Computed values

Calculations on orthorhombic Cs₂O₂ [Immm, No. 71] with r2SCAN+rVV10 and r2SCAN yield a strongest infrared line of 192 cm-1, a strongest infrared line's intensity of 276 km/mol, a total infrared intensity of 744 km/mol and a highest polar longitudinal frequency of 287 cm-1.
With r2SCAN and r2SCAN+rVV10, we obtain for orthorhombic BaCaMgSb₂ [Cmc2₁, No. 36] (remark: signs depend on the cell's orientation) an electrons' part of the Pockels coefficient (r33) of 1.61 pm/V, an electrons' part of the Pockels coefficient (r51) of 0.61 pm/V, an electrons' part of the Pockels coefficient (r13) of 0.59 pm/V, an electrons' part of the Pockels coefficient (r42) of 0.18 pm/V and an electrons' part of the Pockels coefficient (r23) of 0.18 pm/V.
With r2SCAN+U+rVV10 and PBEsol+U, we obtain for orthorhombic Br₃InMn [Pnma, No. 62] an electronic permittivity of 5.36, an ionic permittivity of 16.5, a refractive index of 2.31, a birefringence of 0.050, a reflectance below the gap of 0.157 and an electronic polarisability of 20.0 Å³ per formula unit.
Calculations on cubic O₇Sr₂Ta₂ [Fd3̄m, No. 227] with DFT (r2SCAN) yield a static dielectric constant of 94.5.